First-principles data

crystal	space group	system	theory	remark	result
amorphous InGaZnO_x (In/Ga/Zn molar ratio 10/1/1)	-	In atom (bonded to 5 O at 2.10 to 2.18 Å) (the 2nd highest in coupling of 3 such), non-defective cell, melt-quench realization 2	HSE06 on r2SCAN geometries	such values missed their lab check, which had only other elements; a learned potential made the glass	quadrupole coupling constant C_Q of ¹¹⁵In 183 MHz
low-density non-crystalline InGaZnO<sub>4</sub> (mass density 5.24 g/cm³)	-	O atom (bonded to 4 In; 3.55 Å from the defect) at an O vacancy holding one H (charge -1; as H on metal; the missing O was bonded to 2 In and 1 Zn; nearest metals In at 1.6 Å, In at 1.8 Å, Zn at 2.2 Å, Zn at 2.6 Å and In at 3.4 Å)	r2SCAN	such values missed their lab check; a learned potential made the glass; metals trap two of the electrons, and in HSE06 such forms are almost never as stable as charge +1	¹⁷O quadrupolar coupling constant C_Q 2.52 MHz; η<sub>Q</sub> 0.28
neutral Sn atom interacting with a neutral La atom in vacuum	-	state: lowest found, ratio: interaction energy / unscreened nuclear repulsion energy	scalar-relativistic r2SCAN	not checked against measurements	φ(r = 0.35 Å) 0.0859; φ(r = 0.4 Å) 0.0685; φ(r = 0.45 Å) 0.0551; φ(r = 0.5 Å) 0.0449; φ(r = 0.6 Å) 0.0297; φ(r = 0.7 Å) 0.0206
Si-terminated IrSi(011) slab (axes b < a < c) carrying adsorbed Ir(CO)<sub>3</sub>	-	-	rev-vdW-DF2	-	net QTAIM charge on the adsorbate -0.95 e; work-function difference between the surface with and without the adsorbate, one adsorbate per 1.57 nm² 0.39 eV; highest harmonic vibrational frequency of the adsorbate 2022 1/cm
AlH(CH3) adsorbed on Al/Ir-terminated IrAl(110)	-	-	r2SCAN+rVV10//rev-vdW-DF2	the same calculation in rev-vdW-DF2 missed its lab check; a bond is so stretched that an adsorbate may be little more than its pieces	E<sub>form</sub> (ref. Al(s), CH<sub>4</sub>(g)) -2.11 eV
gas-phase reaction MoF4Cl → MoF4 + Cl	-	-	CCSD(T)//PBE0-D3(BJ)	-	bond dissociation energy at 298 K (as an enthalpy) 253.4 kJ/mol
monoclinic (P21/c) Hf0.5Zr0.5O2 with Sr on 3.12% of the cation sites and compensating vacancies on 1.56% of the O sites	-	clamped to the polar phase's (111) plane at +2% biaxial strain, in its own lowest orientation, one quasi-random Zr16Hf15SrO63 cell	PBEsol	not checked against measurements	⟨ε^S⟩, static relative permittivity 20.7; static κ normal to the film at fixed strain, with the long axis about 55° and the 2-fold axis about 55° off the film normal and the normal in the obtuse angle 21.7; average high-frequency dielectric constant ε<sub>∞</sub> 5.24; lowest eigenvalue of the clamped static dielectric tensor 17.3; intermediate principal static dielectric constant at constant strain 22.1; ε<sub>max</sub>^S (static, largest principal value) 22.6
Ru	P63/mmc	V on Ru's site	PBEsol + defect scattering theory	-	orientationally averaged specific residual resistivity (dilute limit) 2.13 μΩ cm per at.%
single Cu adatom on F-terminated Si(111) (one F per surface Si atom)	-	-	rev-vdW-DF2	the same calculation in r2SCAN+rVV10 missed its lab check on metal adatoms; the adatom is metastable, as it's lower once it enters or rearranges the surface; an idealized termination	adatom adsorption energy, E<sub>ads</sub> = E(slab+atom) − E(slab) − E(atom) -1.537 eV
Al(C<sub>2</sub>H<sub>5</sub>)<sub>3</sub>(ads) on NiAl(110) with Al/Ni termination	-	-	r2SCAN+rVV10//rev-vdW-DF2	the same calculation in rev-vdW-DF2 missed its lab check	adsorbate binding energy (negative = attractive) -1.37 eV; formation energy (reference species: Al(s), CH<sub>4</sub>(g), H<sub>2</sub>(g)) 3.51 eV
gaseous Si(OH)(OMe)3	-	name: hydroxytrimethoxysilane	ωB97M-V//ωB97X-D3(BJ)	-	energy of the relaxed cation relative to the cation at the neutral geometry -0.75 eV
adsorbed XeF<sub>2</sub> on a fluorinated monoclinic HfO<sub>2</sub> (-111) surface carrying 18.3 F atoms per nm²	-	intact molecule, surface coverage 0.76 nm^-2	r2SCAN+rVV10	not checked against measurements; the surface is metastable, as it has a lower form; a bond of the surface opens	electronic adsorption energy ΔE<sub>ads</sub>, exothermic negative -0.99 eV
bare RuAl(110)	-	surface Ru atom (bonded to 6 Al and 4 Ru, and to Cl of the adsorbate; 0.1 Å above the adsorbate-free surface's top heavy atom; one of 2 alike) beside intact adsorbed SiMe2Cl2, coverage 1.00 per nm²	PBEsol ΔSCF on r2SCAN+rVV10 geometries	its lab check passed, but had no case like this; at best metastable, as a reacted form is lower	Ru 3d5/2 chemical shift referenced to the substrate's own Ru 3d5/2 line 0.01 eV
amorphous SiO2 with 4.1 OH per nm²	-	reaction [C4H10O3P]* + Mo(cht)(CO)3 → [C4H10O3P]Mo(cht)(CO)2* + CO (Mo(cht)(CO)3 = tricarbonyl(cycloheptatriene)molybdenum) at a full inhibitor layer of butylphosphonic acid (bound by BuPO3H2 + OH* → PC4H10O3* + H2O; 3.4 per nm²), 1.45 nm² cell	ωB97M-V//r2SCAN+rVV10	not checked against measurements; one patch of a glass that a learned potential made; the separated products may be too high; the slab has a lower form	energy of the separated products relative to the separated reactants 0.80 eV
cyclo[CH(SiH3)CHCHCHCH] adsorbed on Si/Ti-terminated C54-TiSi2(131) (axes a < b < c)	-	-	optB88-vdW//rev-vdW-DF2	the same calculation in rev-vdW-DF2 missed its lab check	adsorbate binding energy (negative = attractive) -2.19 eV; formation energy relative to SiH<sub>4</sub>(g), CH<sub>4</sub>(g) and H<sub>2</sub>(g) 3.78 eV
the gas-phase ligand exchange ScCl3 + SiH2Cl2 → ScHCl2 + SiHCl3	-	-	ωB97M-V//ωB97X-D3(BJ)	-	ratio of the Eckart tunneling-corrected to the uncorrected rate constant for the highest TS at 100 °C 1; ratio of the Eckart tunneling-corrected to the uncorrected rate constant for the highest TS at 200 °C 1; ratio of the Eckart tunneling-corrected to the uncorrected rate constant for the highest TS at 300 °C 1; ratio of the Eckart tunneling-corrected to the uncorrected rate constant for the highest TS at 400 °C 1
dissociation of adsorbed Ni(CO)<sub>4</sub> into adsorbed Ni(CO)<sub>3</sub> and CO on the Si-terminated NiSi<sub>2</sub>(111) surface	-	-	harmonic transition-state theory on rev-vdW-DF2	this method missed its lab check on barriers	log10(k<sub>1</sub>/s⁻¹), forward step, T = 200 °C 7.4; log10(k<sub>1</sub>/s⁻¹), forward step, T = 300 °C 8.1; log10(k<sub>1</sub>/s⁻¹), forward step, T = 400 °C 8.7; log10 k<sub>b</sub> (s⁻¹ per site, unit coverages) at 300 °C 6.4; log10 of the reactive sticking probability at 300 °C -5.1
gaseous NbH3	-	name: niobium trihydride	ωB97X-D3(BJ)	a structure keeps a stray imaginary mode	zero-point energy 0.416 eV
amorphous InGaZnO_x (In/Ga/Zn molar ratio 1/3/6)	-	Ga atom (neighbours O at 1.82, 1.83, 1.89 and 1.89 Å; nearest metal Zn at 2.89 Å), non-defective cell, melt-quench realization 1	r2SCAN ΔSCF	not checked against measurements; a learned potential made the glass	ΔE<sub>B</sub>(Ga 2p) with respect to the pristine-film Ga average -0.02 eV
bare Co(0001)	-	C atom (bonded to 3 H and S) of intact adsorbed MeSH, coverage 1.19 per nm²	RPBE ΔSCF on r2SCAN+rVV10 geometries	its lab check passed, but had no case like this; at best metastable, as a reacted form is lower	binding energy E<sub>b</sub> of the carbon 1s level with respect to the Fermi energy after calibration to one experimental line 285.01 eV
polar orthorhombic (Pca21) HfO2 with Ca on 3.12% of the cation sites and compensating vacancies on 1.56% of the O sites	-	(001) film at -2% biaxial strain, one quasi-random Hf31CaO63 cell, single domain, axis 1 the long one and 3 along the polarization as counted from fluorite	PBEsol	not checked against measurements	elastic tensor component C<sub>11</sub> 437 GPa; elastic tensor component C<sub>22</sub> 389 GPa; elastic tensor component C<sub>33</sub> 412 GPa; elastic tensor component C<sub>23</sub> 148 GPa; elastic tensor component C<sub>13</sub> 144 GPa; elastic tensor component C<sub>12</sub> 195 GPa
amorphous In-Zn oxide (In:Zn = 5:1)	-	12 Zn atoms, defect-free, quenched sample 2	r2SCAN	such values missed their lab check; a learned potential made the glass	average magnitude of the ⁶⁷Zn quadrupole coupling constant C_Q over all Zn atoms 19.1 MHz; average magnitude of C_Q(⁶⁷Zn) for the 8 Zn atoms bonded to 4 O 19.6 MHz; average magnitude of C_Q(⁶⁷Zn) for the 4 Zn atoms bonded to 5 O 18.2 MHz
beta-Si3N4	P63/m	B on Si's site next to O on N's site, charge -1, spin 1/2, on the N site with 3 Si at a mean 1.74 Å, about C1 symmetry, nucleus: Si with 4 N at 1.71 to 1.80 Å and 1 B at 2.27 Å, 2.27 Å from the atom with the most spin	HSE06	this charge is never the stable one; the isotropic part lacks core polarization	A<sub>iso</sub>(²⁹Si) -0.39 MHz; A<sub>dip</sub>(²⁹Si) (A∥ = A<sub>iso</sub> + 2A_dip) -11.8 MHz
rock-salt TaC Σ17 (223)[1-10] symmetric tilt grain boundary	-	-	r2SCAN	not checked against measurements	separation energy per unit area with respect to the crystal's relaxed free surfaces 5.21 J m⁻²; bulk work of separation W<sub>sep</sub> for the same planes as the GB 7.46 J m⁻²